DFT results

Q: What does hybrid DFT (HSE06) give for a (110)-oriented film of MgCu$_{2}$In (about 11 Å thick, with Ag for the outermost Cu)?
A: The DOS near E$_{F}$ (about ±0.2 eV) is 0.259 states/eV per atom.

Q: What does hybrid DFT (HSE06) give for Hg$_{8}$N$_{4}$ICl$_{3}$ in P$\bar{3}$m1, No. 164 (remark: doubtful: the cell and its end members may not have kept one structure)?
A: The mixing enthalpy with respect to P63/mmc Hg$_{2}$NCl and P63/mmc Hg$_{2}$NI is 4.304 meV/atom.

Task: estimate the PET-OMat-S (machine-learned potential) result for K$_{2}$RuBr$_{6}$ (001) in C2/m, No. 12 (11.8 Å film).
Answer: surface energy per unit area 0.04 J/m2

Q: What does DFT (PBEsol) give for the (101) surface of FeNi5 in P4/mmm (11.9 Å film)?
A: The surface energy per unit area is 2.70 J/m2.

Task: estimate the WC result for the (10-10) surface of HfZr2Ru3 in P-3m1 (3.9 Å film) (remark: doubtful: it includes the strain energy of another functional's geometry).
Answer: surface energy per unit area 2.74 J/m2

Q: What does r²SCAN+D3(BJ)-ATM give for a neutral Se-on-Ag antisite (SeAg) in CaLaAgSe$_{3}$ in Cmcm, No. 63 (36-atom cell)?
A: The total spin magnetic moment of the cell is 1 Bohr magnetons and the maximum spin magnetic moment on a single atom is 0.233 Bohr magnetons.

Q: What does DFT (PBEsol) give for Pd$_{8}$AgZn$_{2}$ (010) in Immm, No. 71 (10.3 Å film)?
A: The work function φ is 4.99 eV.

Q: What does sX-LDA give for In$_{2}$BP$_{3}$ (100) in I$\bar{4}$m2, No. 119 (7.5 Å film)?
A: The theoretical band gap E$_{g}$ is 0.19 eV.

Q: What does DFT (LDA) give for Li$_{6}$VSbO$_{8}$ in P2, No. 3 (remark: doubtful)?
A: The harmonic average of the effective mass of holes over crystal directions is 1.747 m0.

Q: What does WC give for Ca on the Ba site (CaBa) (site 1 of 2) in Ba$_{3}$ScRu$_{2}$O$_{9}$ in P$\bar{3}$m1, No. 164 (1 in 6)?
A: The DOS near E$_{F}$ (about ±0.4 eV) is 0.506 states/eV per atom, the total spin magnetic moment of the cell is 0.001 Bohr magnetons and the maximum spin magnetic moment on a single atom is 1.169 Bohr magnetons.

Task: estimate the DFT (r2SCAN) result for FeCuPd$_{8}$Pt in Cm, No. 8.
Answer: mean nearest-neighbour (NN) distance of iron for a coordination number of 12 2.697 Å and mean nearest-neighbour (NN) distance of copper for a coordination number of 12 2.702 Å

Task: estimate the PBEsol+DMFT result for Ni on the Ru site (NiRu) (site 3 of 3) in Ru$_{5}$Co$_{2}$ in R$\bar{3}$m, No. 166 (20% Ni).
Answer: largest persistent d-electron local moment in the paramagnet 0.650 Bohr magnetons and maximum equal-time d-shell moment 1.603 Bohr magnetons

Q: What does optPBE-vdW give for B20 NiSi (001) (4.5 Å film)?
A: The work function φ is 4.92 eV.
Measurements on NiSi (Pnma) find a work function of 4.84 eV (approximate value).

Task: estimate the rev-vdW-DF2 result for Hf substituting for Nb in Nb8Fe2PdSb4 in C2 (1 in 16).
Answer: DOS near E$_{F}$ (about ±0.4 eV) 0.786 states/eV per atom

Task: estimate the DFT (PBEsol) result for Zn on the Al site (ZnAl) in Hf$_{3}$AlN$_{2}$ in P6$_{3}$/mmc, No. 194 (1 in 8).
Answer: DOS near E$_{F}$ (about ±0.4 eV) 0.414 states/eV per atom

Task: estimate the vdW-DF-cx result for the neutral C vacancy (VC) (site 4 of 8) in TiSi$_{7}$C$_{8}$ in Cm, No. 8 (32-atom cell, from the pure elements) (remark: doubtful: it includes the strain energy of another functional's geometry).
Answer: E$_{form}$ 3.71 eV

Task: estimate the PET-OMAD-S+D3(BJ) (machine-learned potential) result for the (100) surface of NaAg2Cl3 in I4/mmm (9.7 Å film).
Answer: surface energy per unit area 0.62 J/m2

Q: What does rSCAN give for BeZn$_{2}$Hg$_{2}$Te$_{5}$ in P1, No. 1 (remark: doubtful: it includes the strain energy of another functional's geometry)?
A: The formation energy per atom is -0.38 eV per atom.

Q: What does DFT (r2SCAN) give for a neutral Ga-on-Ag antisite (GaAg) in AgGa$_{6}$Sn in P4/mmm, No. 123 (32-atom cell)?
A: The mean radial displacement of the defect's first coordination shell (positive outward) is 0.013 Å and the displacement d$_{max}$ of the most displaced host atom is 0.067 Å.

Q: What does hybrid DFT (HSE06) give for a (010) film of PtAg3 (about 8 Å thick ({110} on the underlying cubic axes), with Cd for the outermost Ag)?
A: The theoretical band gap E$_{g}$ is 0.00 eV.

Task: estimate the DFT (r2SCAN) result for Pt on the Pd site (PtPd) in PdCu$_{2}$Sn$_{2}$ in P$\bar{6}$m2, No. 187 (1 in 6).
Answer: cell length a 4.441 Å, lattice constant c 5.285 Å, average of the 11 shortest interatomic distances from the doping site 2.782 Å and change in average atomic volume 0.294 %

Q: What does DFT (r2SCAN) give for a neutral B interstitial in Ba7Bi3O2 in I4/mmm (24-atom cell) (remark: doubtful: the average over energy may be far from the value at the Fermi level itself, and can even change the other way)?
A: The DOS near E$_{F}$ (about ±0.4 eV) is 0.281 states/eV per atom.

Q: What does DFT (r2SCAN) give for Sr2TaTiNi2As4 in C222?
A: The formation energy per atom is -0.88 eV per atom.

Task: estimate the DFT (PBEsol) result for K$_{2}$Sb$_{2}$SeTe$_{3}$ in P1, No. 1.
Answer: theoretical widest band gap in the vicinity of the Fermi level 0.791 eV and theoretical ε(lowest unoccupied) − ε(highest occupied) 0.791 eV

Task: estimate the DFT (LDA) result for Ir3InB in Pm-3m.
Answer: DOS near E$_{F}$ (about ±0.4 eV) 0.414 states/eV per atom

Task: estimate the hybrid DFT (HSE06) result for Sn on the Al site (SnAl) (site 2 of 3) in InAl$_{3}$P$_{3}$As in P1, No. 1 (1 in 12) (remark: doubtful: it includes the strain energy of another functional's geometry).
Answer: energy of substitution 2.44 eV

Q: What does TPSS give for Cr$_{8}$BC$_{3}$ in P422, No. 89 (remark: doubtful: it includes the strain energy of another functional's geometry)?
A: The formation energy per atom is -0.10 eV per atom.

Q: What does r²SCAN+rVV10 give for Ni on the Hf site (NiHf) in CdI2-type HfTe$_{2}$ (1 in 9)?
A: The DOS near E$_{F}$ (about ±0.4 eV) is 0.298 states/eV per atom.

Q: What does hybrid DFT (HSE06) give for Mg$_{3}$PdAu (110) in Cmcm, No. 63 (9.0 Å film)?
A: The work function φ is 3.83 eV.

Task: estimate the PET-OMat-S (machine-learned potential) result for Ir₂DySi₂ in I4/mmm.
Answer: formation energy per atom -1.09 eV per atom

Q: What does DFT (PBEsol) give for Pb$_{5}$Se$_{5}$S in C2/m, No. 12?
A: The DOS near E$_{F}$ (about ±0.4 eV) is 0.539 states/eV per atom.

Q: What does DFT (r2SCAN) give for Y$_{2}$NiSi$_{2}$ in C2/m, No. 12?
A: The cell length a is 10.25 Å, the lattice parameter b is 4.169 Å, the lattice constant c is 10.06 Å, the mass density is 5.137 g/cm3, the average nearest-neighbor distance ⟨d$_{NN}$⟩ is 2.603 Å and the lattice angle β of the conventional cell is 118.3 degrees.